Calculated properties

1. wurtzite GaN with Sc on 25% of the cation sites, (0001) film at +2% biaxial strain, one quasi-random Ga36Sc12N48 cell, single domain: r2SCAN+rVV10 clamped-ion e33 -0.77 C/m², internal-relaxation part of the piezoelectric stress coefficient e33 2.86 C/m², clamped-ion elastic stiffness C33 359 GPa